## Ag2HgSiSeTe3 [Cm]
PET-MAD-S 1.6+D3(BJ) (machine-learned potential) results
remark: without LO-TO splitting
top optical phonon: 385 cm-1

## CaH2S2 [P-3m1]
DFT (LDA) results
elastic constant C33: 36.69 GPa
elastic constant C44: 12.53 GPa
Poisson's ratio (Hill average): 0.317

## HgBe3S4 [P-43m], at the lattice parameters of Be3HgSe4
DFT-PBEsol results
elastic constant C44: 37.32 GPa
Poisson's ratio (Hill average): 0.179
longitudinal speed of sound in a polycrystal: 4.789 km/s
transverse speed of sound in a polycrystal: 2.994 km/s
elastic Debye temperature: 364.4 K

## Mo2As3 [C2/m], (001) in-plane biaxial strain of +1.6%
PET-MAD-S 1.6 (machine-learned potential) results
energy relative to the unstrained cell: 6.200 meV/atom
mean in-plane stress, positive in tension: 3.467 GPa

## SeO2 [Fm-3m]
BEEF-vdW results
shear modulus (Hill average): 48.25 GPa
Young's modulus (Hill average): 131.2 GPa
energy relative to the P1 structure: 684.5 meV/atom
Poisson's ratio (Hill average): 0.359
longitudinal speed of sound in a polycrystal: 6.323 km/s

## TiCuPtAl [F-43m]
r2SCAN+rVV10 results
energy of formation: -0.77 eV/atom

## BaSr2GaO4F [I4/mcm]
DFT-PBEsol results
volume: 14.9 Å³/atom

## Heusler Co2MnSi [Fm-3m], (111) in-plane biaxial strain of -1%
DFT (LDA) results
largest spin moment on one atom: 2.829 μB
energy relative to the unstrained cell: 3.643 meV/atom
mean in-plane stress, positive in tension: -5.576 GPa
lab value: unstrained Co2MnSi (Heusler, Fm-3m): ordered moment 3.57 μB (for Mn)

## ordered Ga0.6Al0.4As [I-4m2]
DFT-r2SCAN results
computed smallest direct gap: 1.464 eV
lab value: Ga0.6Al0.4As (alloy, F-43m): band gap 1.92 eV (film, 296 K, band-edge photoluminescence peak energy, composition by AES)

## YHCl2 [P6_3/mmc], uniaxial [1-100] strain of +0.5%
DD-RSH-CAM results
computed band gap: 6.60 eV

## Zn2Au2La [I4/mmm]
DFT-r2SCAN results
energy of formation: -0.62 eV/atom

## Hf4Si2CP [P-3m1]
DFT-HSE06 results
energy of formation: -0.84 eV/atom

## C2ZnN2Se2 [P2_1/c]
DFT (LDA) results
remark: doubtful: it includes the strain energy of another functional's geometry
energy of formation: 0.29 eV/atom

## V2Pt3 [Immm], +3% biaxial strain in the (100) plane, other dimensions held
MEAM (force field) results
energy relative to the unstrained cell: 44.19 meV/atom
mean in-plane stress, positive in tension: 14.89 GPa

## Cu2Cr4CN [Pmm2]
DFT-r2SCAN results
remark: doubtful
density of states within about 0.2 eV of the Fermi level: 0.706 states/eV per atom
spin polarisation near the Fermi level: -14.96 %
largest spin moment on one atom: 2.405 μB

## Co2FeTi2 [Immm], uniaxial [001] strain of +2%, laterally clamped
DFT-PBEsol results
remark: doubtful
energy relative to the unstrained cell: 3.258 meV/atom

## L12 Ni3Fe [Pm-3m], +3% biaxial strain in the (111) plane
DFT-r2SCAN results
net moment: 1.33 μB/atom
lab value: unstrained Ni3Fe (Cu3Au type, Pm-3m): saturation moment per atom 1.2 μB (ordered, approximate)

## TiNiO3 [R32], (0001) in-plane biaxial strain of -1.5%
DFT-r2SCAN results
remark: not the ground state
largest spin moment on one atom: 1.622 μB
energy relative to the unstrained cell: 5.217 meV/atom
mean in-plane stress, positive in tension: -5.321 GPa
lab value: unstrained TiNiO3 (trigonal, R-3): ordered moment 2.2 μB (for Ni, 4.2 K)

## OsO2F4 [P6_1], (0001) in-plane biaxial strain of +1.5%
PET-OMAD-S+D3(BJ) (machine-learned potential) results
volume: 14.6 Å³/atom

## Tl2VF4 [I4/mmm]
DFT-HSE06 results
net moment: 0.43 μB/atom

## CuLa2P2O [C2/m], (001) in-plane biaxial strain of -1%
MACE-MPA-0 (machine-learned potential) results
volume: 19.8 Å³/atom

## Mg3Pt2Sn2 [R-3m]
DFT-PBEsol results
density of states within about 0.2 eV of the Fermi level: 0.275 states/eV per atom
elastic constant C11: 152.4 GPa
elastic constant C12: 133.7 GPa
elastic constant C13: 53.15 GPa
elastic constant C33: 114.0 GPa
elastic constant C44: 20.19 GPa

## Ca2GeAs2 [Cmc21]
AK13 results
hole mass (harmonic mean over directions): 0.377 m_e

## SnScBaF [P4/nmm]
DFT-r2SCAN results
volume: 27.7 Å³/atom